Simulation summary

## Ba4MgSi2N6 [Fddd, orthorhombic]
r2SCAN results
frequency of the strongest Raman-active phonon: 125 1/cm
percent of the area under the Raman spectrum due to the strongest band: 13
scattering efficiency of the strongest Raman-active phonon: 150 ×10⁻⁹ per cm per sr
total Raman scattering efficiency S: 1200 ×10⁻⁹ per cm per sr
orientationally averaged clamped-ion permittivity: 5.43

## AgCu4(AsO4)3 [C2/c]
r2SCAN results
remark: without LO-TO splitting
highest Γ-point phonon frequency: 856 1/cm